Calculated properties

Ru(acac)2* + O* → Ru(CH3C(O)CHC(CH2)O)(acac)* + OH* on Ru(0001), acac: acetylacetonate by rev-vdW-DF2 -> dTS(C-H), breaking bond 1.47 Å, TS H···O distance (bond formation) 1.36 Å, imaginary frequency of the transition state (magnitude, rigid slab) 1469 cm^-1, net adsorbate charge at the transition state from Bader analysis -1.61 e, ZPE difference between transition state and initial state -0.18 eV
the reaction CHCHCHCHCHO* → CHCCHCHCHO* + H* on Mo(110) by rev-vdW-DF2 -> dTS(C-H), breaking bond 1.42 Å, imaginary frequency of the transition state (magnitude, rigid slab) 705 cm^-1, net adsorbate charge at the transition state from Bader analysis -2.08 e, ZPE difference between transition state and initial state -0.15 eV
the reaction CH3C(CH2)OH* → CH3C(CH)OH* + H* on Rh(211) by rev-vdW-DF2 -> dTS(C-H), breaking bond 1.63 Å, imaginary frequency of the transition state (magnitude, rigid slab) 788 cm^-1, net adsorbate charge at the transition state from Bader analysis -0.05 e, ZPE difference between transition state and initial state -0.16 eV
reaction Ir(EtCp)(cod)* → Ir(cyclo[C(CHCH3)CHCHCHCH])(cod)* + H* on Ir(111) precovered with 5.0 O per nm², 1.61 nm² cell, cod: 1,5-cyclooctadiene by rev-vdW-DF2 -> dTS(C-H), breaking bond 1.82 Å, imaginary frequency of the transition state (magnitude, rigid slab) 259 cm^-1, net adsorbate charge at the transition state from Bader analysis 0.42 e, ZPE difference between transition state and initial state -0.20 eV